RbKAuBi [Ama2] was studied in r2SCAN+rVV10, where its density equals 6.05 g/cm³, its energy above competing phases equals 6 meV/atom and its cohesive energy equals 2.50 eV/atom. trigonal TlNiInI₆ [P312] was studied in r2SCAN+U+rVV10, where its formation energy equals -0.5 eV per atom. Within r2SCAN, monoclinic YGaTeO₆ [P2₁] is found to have a formation energy of -2.1 eV per atom. hexagonal BaCaSi [P-62m] was studied in r2SCAN, where its density equals 3.43 g/cm³, its cohesive energy equals 3.41 eV/atom and its states at Fermi level equals 0.014 per eV per atom. tetragonal MnFeAl₃Si [P4₂/mnm] was studied in r2SCAN, where its formation energy equals -0.2 eV per atom. monoclinic Cr₂Sn₂S₅ [Pc] was studied in r2SCAN+rVV10, where its density equals 4.48 g/cm³, its energy above competing phases equals 33 meV/atom and its cohesive energy equals 4.10 eV/atom. orthorhombic CsFeMoO₅ [Pnma] was studied in r2SCAN, where its shear modulus equals 10 GPa and its Young's modulus equals 27 GPa. Within r2SCAN+U, trigonal Ni₃TiO₅ [P3] (remark: the magnetic order is undecided) is found to have a net magnetic moment of 0.1 μB per atom. monoclinic GeTeSe₄ [P2₁/m] was studied in r2SCAN+rVV10, where its density equals 5.18 g/cm³, its energy above competing phases equals 29 meV/atom and its cohesive energy equals 3.02 eV/atom. Within r2SCAN+rVV10, orthorhombic BaW₂P₂Se₂ [Pmm2] is found to have a density of 7.63 g/cm³, an energy above competing phases of 268 meV/atom and a cohesive energy of 5.27 eV/atom. orthorhombic Sr₂Sc₂Te₅ [Pnma] was studied in r2SCAN, where its calculated least direct gap equals 0.78 eV. Within r2SCAN, the (2 0 -1) surface of monoclinic Er₂RhSi₂ [C2/m] is found to have a surface energy of 1.2 J/m².